DFT results

formula  space group  functional  band gap by PBE0 [eV]  observed
high-temperature clinoenstatite (MgSiO3)  C2/c  PBE0  7.33  MgSiO3 (enstatite, Pbca): band gap 8.8 eV (300 K, normal-incidence specular reflectance)